DFT results

1. cubic Ta4CO3 in Pm-3m, #221: TM (remark: doubtful: the cell and its end members may not have kept one structure) alloy formation enthalpy from the Fm-3m parent compounds TaC and TaO -35.65 meV/atom